Formula & Space group & Case & Functional & Remark & Result \\
\hline
ferroelectric LiNbO$_3$ & R3c, No. 161 & interstitial Si atom & r2SCAN with HSE06 band edges & a lower state may be missing; the guest may have taken a host atom's site; the host's gap is unsure & (4+/2+) defect level above the top of the valence band 4.17 eV; (4+/2+) defect level below the bottom of the conduction band 0.86 eV \\
the gas-phase dissociative ionization e⁻ + Te(NMe2)(OH) → Te(OH) + NMe2⁺ + 2 e⁻ & - & - & r2SCAN-D4//ωB97X-D3(BJ) & not checked against measurements; a ground state's spin is unsure; the ion is taken intact, though it has a lower isomer & 0 K thermochemical threshold energy 10.38 eV \\
nitrogen–mercury neutral-atom pair in isolation & - & energetically most favorable electronic state identified & scalar-relativistic r2SCAN & - & highest occupied one-electron energy level at an internuclear separation of 0.2 Å -3.02 eV; highest occupied one-electron energy level at an internuclear separation of 0.25 Å -2.97 eV; highest occupied one-electron energy level at an internuclear separation of 0.3 Å -4.77 eV; highest occupied one-electron energy level at an internuclear separation of 0.35 Å -6.00 eV; highest occupied one-electron energy level at an internuclear separation of 0.4 Å -6.58 eV; highest occupied one-electron energy level at an internuclear separation of 0.45 Å -6.23 eV \\
N-doped amorphous In-Zn-O (one N_O, In:Zn = 1:5) & - & - & r²SCAN & a learned potential made the glass; not checked against measurements, and a related check on crystals missed; a single hole may be bound too weakly & SD of the (+1/0) CTL over sites 0.30 eV; SD of the (0/-1) CTL over sites 0.10 eV; site-to-site spread (1σ) in the (+1/0) defect level position above E$_v$ 0.33 eV; site-to-site spread (1σ) in the (0/-1) defect level position above E$_v$ 0.11 eV \\
solution-phase reaction Si(OH)$_3$(OHf(OH)$_3$) + H$_3$PO$_4$ = Si(OH)$_3$(OP(O)(OH)$_2$) + Hf(OH)$_4$ (as written, in water) & - & undissociated solutes at 1 mol L⁻¹ in pure water, no explicit solvent molecules & PBE0-D3(BJ)/SMD//B3LYP-D4 & checked against only a few measurements & Gibbs free energy of reaction at 25 °C 22.4 kJ/mol \\
Si-Br bond cleavage in SiH(SiH$_3$)$_2$-Br (cluster model of halogen-etched Si) by aqueous OH⁻ & - & direct reaction in 1 M etchant without forming an adduct, 3 extra explicit solvent waters & r2SCAN-D4/SMD//B3LYP-D4 & this method missed its lab check & ΔG(separated reactants → reactant complex) at 25 °C 29.7 kJ/mol; ΔG$_{PC}$ relative to isolated reactants (T = 25 °C) -91.8 kJ/mol \\
H$_2$ adsorbed on Ir(111)-(2×2)-O with 0.25 ML O in fcc hollows & - & coverage 0.98 per nm², reacted: split into 2 × H (on Ir), 1 H-H bond opened & vdW-DF2 & not checked against measurements & reactive adsorption energy relative to the gas-phase molecule (negative = exothermic) -0.11 eV \\
m-ZrO$_2$ & - & interstitial W atom & r²SCAN & the spin is unsure; a lower state may be missing & number of unpaired electrons per defect of charge 0 0.0; μ_W in the PAW sphere at defect charge state q = +5 0.62 μ_B; μ_W in the PAW sphere at defect charge state q = +3 0.64 μ_B; μ_W in the PAW sphere at defect charge state q = +1 0.74 μ_B \\
gaseous Sb(SH)2 & - & name: bis(sulfanyl)antimony & binary-encounter-Bethe (BEB) theory on Hartree-Fock orbitals with an ωB97M-V threshold & not checked against measurements & maximum total electron ionization cross section σ$_{max}$ 12.9 Å²; electron energy at the ionization cross section maximum 56 eV \\
single Cs atom on free-standing graphene with a C monovacancy & - & - & RPBE on r2SCAN+rVV10 geometries & the same calculation in r2SCAN+rVV10 missed its lab check & E$_{ads}$ at the most favorable site, referenced to the isolated atom, positive for binding 2.18 eV; transition-state energy for penetration relative to the free atom 8.03 eV; most favorable site energy, adatom on the perfect sheet as reference -1.08 eV; energy difference between the penetration transition state and an adatom on the pristine sheet, positive if the transition state is higher 9.13 eV \\
Ti(N(CH3)2)4 adsorbed on Al-terminated γ-TiAl(110) & - & - & detailed balance with unit sticking on optB88-vdW//rev-vdW-DF2 & the same calculation in rev-vdW-DF2 missed its lab check on binding energies & log10 k$_{des}$ (s⁻¹) at 200 °C 5.1; log10 k$_{des}$ (s⁻¹) at 300 °C 8.1; log10 k$_{des}$ (s⁻¹) at 400 °C 10.2 \\
threefold-coordinated C atom on a top-layer Si site (three C neighbors, one dangling bond) near the polar 4H-SiC/SiO$_2$ interface in model 4 & - & 0.9 Å into the 4H-SiC from interface 1, the Si face, (0001), of 4H-SiC against SiO2, total charge 0, reaction: C• + H2 → C-H + H & HISS & one path at one site in one model; the same calculation in HSE06 missed its lab check & ΔE$_{IS}$ vs. DB⁰ + H$_2$(g) 0.16 eV; E$_{TS}$ relative to neutral DB + H$_2$(g) 0.78 eV; ΔE$_{FS}$ vs. DB⁰ + H$_2$(g) 0.50 eV; reaction energy from isolated reactants to isolated products 0.39 eV \\
Ge-I & - & P at a substitutional site, charge +1, defect conc. 1E20 cm-3, w/o free-carrier scattering & r2SCAN + T-matrix and Boltzmann transport & this method missed its lab check on dopants that give free carriers & relative reduction in κ$_{ph}$ (300 K) 12 %; Δ(1/κ) at 300 K 2.3 m K/kW \\
molybdenum film growth reaction Mo(CH$_2$CHCH$_2$)$_4$(g) + 12 O$_2$(g) → Mo(s) + 12 CO$_2$(g) + 10 H$_2$(g) & - & - & rev-vdW-DF2 & this method missed its lab check, putting depositions too far uphill & electronic energy of reaction -47.84 eV; reaction free energy at 200 °C with each gas at 1 bar -54.41 eV; reaction free energy at 300 °C with each gas at 1 bar -55.47 eV; reaction free energy at 400 °C with each gas at 1 bar -56.56 eV \\
beta-Si$_3$N$_4$ & P6$_3$/m, No. 176 & interstitial Pt atom & r²SCAN & this charge state isn't settled & QTAIM charge of the Pt atom with the defect in the +2 charge state 0.60 e \\
Co/Si-terminated CoSi$_2$(110) with one Co atom 1.9 Å below the surface replaced by Ni & - & - & rev-vdW-DF2 & - & Ni z-coordinate relative to the top atoms of the clean slab (positive towards vacuum) -1.96 angstrom; off-site displacement of Ni 0.03 angstrom; Ni–Si NN distance 2.30 angstrom; net charge on nickel (Bader partitioning) -1.04 e; largest host-lattice atomic displacement u$_{max}$ 0.14 angstrom \\
Be-doped, O-deficient tetragonal Hf$_{0.5}$Zr$_{0.5}$O$_2$ (P42/nmc) with Be on 9.38% of cation sites and compensating vacancies on 4.69% of O sites & - & relaxed lattice parameters and positions (zero stress), one Zr$_{15}$Hf$_{14}$Be$_3$O$_{61}$ SQS, no configurational averaging & r2SCAN+rVV10 & the tetragonal cell is distorted, and is tetragonal only on average & mass per unit volume 7.684 g/cm^3; effective polar optical phonon frequency 253 1/cm \\
gas-phase reaction W(NtBu)2(NMe2)2 + NH3 → W(NtBu)2(NH2)(NMe2) + HNMe2 & - & - & transition-state theory on ωB97M-V//PBE0-D3(BJ) & not checked against measurements; the barrier from the reactants' complex may be much higher & decadic logarithm of the rate per molecule (s⁻¹) at T = 200 °C with 100 Pa of the co-reactant -4.6; decadic logarithm of the rate per molecule (s⁻¹) at T = 300 °C with 100 Pa of the co-reactant -3.5; decadic logarithm of the rate per molecule (s⁻¹) at T = 400 °C with 100 Pa of the co-reactant -2.7 \\
amorphous InGaZnO$_4$ surface with an OH density of 6.9 nm⁻² & - & reaction HfCl4 → HfCl3* + Cl* at a full inhibitor layer of butanethiol (bound by BuSH + OH* → C4H9S* + H2O; 5.2 per nm²), less one molecule per cell,, surface cell area 1.16 nm² & HSE06-D3(BJ)//r2SCAN+rVV10 & not checked against measurements; from a constrained structure, not a true saddle; one patch of a glass that a learned potential made; the slab has a lower form; the top may be a constrained point on the way into the layer & TS energy relative to separated reactants -0.53 eV; ΔE$_{TS}$ = E$_{TS}$(with inhibitor) − E$_{TS}$(without inhibitor), best site on each surface 1.33 eV \\
wurtzite AlN with Ca on 8.33% of the cation sites and Hf on 8.33% of the cation sites & - & (0001) film at -3% biaxial strain, one quasi-random Al40Ca4Hf4N48 cell & GGA-PBEsol & the same calculation in r2SCAN+rVV10 missed its lab check & squared thickness-mode coupling factor k_t² 3.6 % \\
bulk-phase Cu & Fm-3m & etch reaction Cu(s) + 2 HCl(g) + NH3(g) → CuCl2(NH3)(g) + H2(g) & RPBE//r2SCAN+rVV10 & only r2SCAN+rVV10 has a lab check's verdict & overall reaction energy per atom removed 0.14 eV \\
gas-phase dissociative ionization e⁻ + GeMeEt → GeEt + CH3⁺ + 2 e⁻ & - & - & ωB97M-V//ωB97X-D3(BJ) & not checked against measurements & 0 K thermochemical threshold energy 12.47 eV \\
P21/c-phase ZrO$_2$ with 6.25% of cation sites La, 3.12% of cation sites Si and 1.56% of O sites vacant to compensate charge & - & relaxed lattice parameters and positions (zero stress), one Zr$_{29}$La$_2$SiO$_{63}$ SQS, no configurational averaging & HSE06 on r2SCAN+rVV10 geometries & not checked against measurements; the monoclinic phase is strongly distorted & computed bandgap energy (counting any defect levels) 5.47 eV \\
gaseous Ir(O)H & - & name: hydridooxoiridium & B2GP-PLYP-D3(BJ)//ωB97X-D3(BJ) & not checked against measurements & vertical ionization potential 9.48 eV; adiabatic ionization energy (AIE) 9.48 eV; EA_v 1.80 eV; adiabatic EA 2.04 eV; vertical detachment energy of the anion 2.19 eV \\